Q: What does r2SCAN with spin–orbit coupling give for CsLi2Cl2F (Cmcm)?
A: The valence spin splitting is 0.00 meV, the valence spin splitting coefficient α is 0.00 eV Å, the conduction spin splitting is 0.00 meV and the conduction spin splitting coefficient α is 0.00 eV Å.

Q: What does r2SCAN+U give for Na₂NiPdF₈ (Cmmm)?
A: The effective density of valence states at 300 K is 1.1e+21 per cm³, the distance to the next valence band of its spin is 0.08 eV and the distance to the valence top of the other spin is 0.01 eV.